Computed values

Crystal, Space group, Case, Theory, Result
tetragonal Hf3FeRh2 intermetallic, P4/mmm, -, PBEsol+DMFT, largest lasting moment of a d shell in the paramagnet 0.629 μB; largest instantaneous moment of a d shell 1.764 μB
Hf3Ti3VN7, R3m, "Mo substituting for Hf (site 1 of 3), 11.1% Mo", PBEsol+DMFT, largest lasting moment of a d shell in the paramagnet 0.762 μB; largest instantaneous moment of a d shell 1.921 μB
tetragonal Ba2TaRuO6 (barium tantalum ruthenium oxide), P4/mmm, -, PBEsol+DMFT, largest lasting moment of a d shell in the paramagnet 0.511 μB; largest instantaneous moment of a d shell 1.355 μB
ScMnGe, P4/nmm, "Re substituting for Mn, 1 in 8", PBEsol+DMFT, largest lasting moment of a d shell in the paramagnet 2.493 μB; largest instantaneous moment of a d shell 2.941 μB
trigonal Ba3Nb2TiO9 (barium niobium titanium oxide), P-3m1, -, PBEsol+DMFT, largest lasting moment of a d shell in the paramagnet 0.186 μB; largest instantaneous moment of a d shell 1.459 μB
monoclinic TiPtS3Te, Cm, -, PBEsol+DMFT, largest lasting moment of a d shell in the paramagnet 0.029 μB; largest instantaneous moment of a d shell 1.474 μB
Hf7TiC8, C2/m, -, PBEsol+DMFT, largest lasting moment of a d shell in the paramagnet 0.018 μB; largest instantaneous moment of a d shell 1.468 μB
orthorhombic Ru3Rh5 intermetallic, Pmm2, -, PBEsol+DMFT, largest lasting moment of a d shell in the paramagnet 0.144 μB; largest instantaneous moment of a d shell 1.617 μB; mass enhancement of the quasiparticles 1.219
hexagonal Zr3O (zirconium oxide), P6322, "Cr substitutional on Zr (CrZr), 1/18 substitution", PBEsol+DMFT, largest lasting moment of a d shell in the paramagnet 4.254 μB; largest instantaneous moment of a d shell 4.367 μB
trigonal VPt3Se5Te3, P3m1, -, PBEsol+DMFT, largest lasting moment of a d shell in the paramagnet 2.065 μB; largest instantaneous moment of a d shell 2.547 μB
tetragonal Ti2MoMn3 intermetallic, P4/mmm, -, PBEsol+DMFT, largest lasting moment of a d shell in the paramagnet 0.357 μB; largest instantaneous moment of a d shell 1.896 μB; mass enhancement of the quasiparticles 1.358
tetragonal HfCo4Al3 intermetallic, P4/mmm, "Nb substitutional on Hf (NbHf), 1/4 substitution", PBEsol+DMFT, largest lasting moment of a d shell in the paramagnet 0.261 μB; largest instantaneous moment of a d shell 1.700 μB
CoZnSn intermetallic, -, "film, in (100) orientation,, film thickness ~10 Å, plane indexed on the ordered lattice", PBEsol+DMFT, largest lasting moment of a d shell in the paramagnet 0.419 μB; largest instantaneous moment of a d shell 1.392 μB; mass enhancement of the quasiparticles 1.499
hexagonal Fe2Co intermetallic, P-6m2, "(11-20) face, 3.6 Å thick layer", PBEsol+DMFT, largest lasting moment of a d shell in the paramagnet 2.645 μB; largest instantaneous moment of a d shell 2.830 μB
(0001)-oriented ilmenite-type NaMnCl3 surface, -, 12.3 Å thick layer, PBEsol+DMFT, largest lasting moment of a d shell in the paramagnet 4.880 μB; largest instantaneous moment of a d shell 4.892 μB
cubic K2LaRuO6 (potassium lanthanum ruthenium oxide), Fm-3m, -, PBEsol+DMFT, largest lasting moment of a d shell in the paramagnet 0.499 μB; largest instantaneous moment of a d shell 1.762 μB